Computed values

We ran PBE0-D3(BJ)//ωB97X-D3(BJ) on a gas-phase ligand-exchange intermediate (reactants TaF5 + AlH3, products TaHF4 + AlH2F) (S = 0, new bonds formed and old bonds not yet broken) (remark: not checked against measurements) and found that its H_rel (298 K, separated reactants as zero) is -124.8 kJ/mol.
When interstitial B in zinc-blende SiGe (F-43m) (an ordered alloy, charge 0, spin 1/2, about Cs symmetry, nucleus: Si with 4 Ge at 2.40 to 2.46 Å, 5.85 Å from the atom with the most spin) is calculated with PBEsol on HSE06 geometries (remark: this charge is never the stable one), the site spin magnetisation (Voronoi-cell integration) is 0.038 electrons.
When a surface Al atom (bonded to 6 Ru and 3 Al, and to Sn of the adsorbate; 0.1 Å below the adsorbate-free surface's top heavy atom; one of 2 alike) beside intact adsorbed Sn(NMe2)4 on bare RuAl(110) (coverage 1.00 per nm²) is calculated with r²SCAN on r²SCAN+rVV10 geometries (remark: partly dissociated, with a bond stretched by over 18%; at best metastable, as a reacted form is lower), the atoms-in-molecules (AIM) charge on Al in the ground state is 1.78 e and the Al Bader charge (core-hole state, incl. hole charge) is 0.29 e.
When gaseous Al(vinyl)3 (name: trivinylaluminium) is calculated with PBE0-D3(BJ)//ωB97X-D3(BJ) (remark: not checked against measurements), the vertical ionization energy is 9.43 eV, the adiabatic ionization energy (AIE) is 8.67 eV, the adiabatic EA is 0.38 eV and the vertical detachment energy (VDE) of the anion is 0.97 eV.
We ran PBEsol + Boltzmann transport with a constant mean free path on tetragonal B2Ta3 (P4/mbm, No. 127) (structure optimized with r2SCAN) (remark: not checked against measurements) and found that its relative resistivity change in a transverse magnetic field (orbital effect, averaged over three axes, B times mean free path of 100 T nm) is 1.7 %, its relative resistivity change in a transverse magnetic field (orbital effect, averaged over three axes, B times mean free path of 1000 T nm) is 36 %, its orbital contribution to the longitudinal magnetoresistance at Bλ = 100 T nm, averaged over x, y and z is 0.57 % and its orbital contribution to the longitudinal magnetoresistance at Bλ = 1000 T nm, averaged over x, y and z is 7.6 %.
When one Zr atom on free-standing monolayer 1H-MoS2 with two S vacancies, one in each face and as close as they can be (where it lands, in a periodic sheet of 79 atoms) is calculated with HSE06+rVV10 on r²SCAN+rVV10 geometries, the HOMO level, with the atom-side vacuum level as zero is -5.84 eV and the lowest unoccupied level relative to vacuum on the atom side is -4.08 eV.
We ran harmonic transition-state theory on RPBE//rev-vdW-DF2 on bond cleavage in MoO2Br* yielding MoO2* and Br* on the Mo/N-terminated (001) facet of β-phase Mo2N (remark: the barrier may be too low, as DFT didn't follow the whole path) and found that its log10(k_f/s⁻¹) at 200 °C is 5.7, its log10(k_f/s⁻¹) at 300 °C is 6.9, its log10(k_f/s⁻¹) at 400 °C is 7.7 and its log10 of the reverse rate constant in s⁻¹ at 300 °C, per site at unit coverages is 2.8.
When an ordered monolayer of the silanetriol C11H24O3Si (O-H* + R-Si(OH)3 → O-Si(OH)2R* + H2O, R = undec-10-enyl) on OH-terminated α-cristobalite SiO2(101) (single silanols, 4.9 nm⁻²) (4.9 × 10¹⁴ molecules/cm², 2 per cell) is calculated with r²SCAN+rVV10 on rev-vdW-DF2 geometries (remark: not checked against measurements; the silanes aren't cross-linked), the energy of reaction per attached molecule starting from the unfunctionalised substrate and the gas (negative if downhill) is -1.49 eV.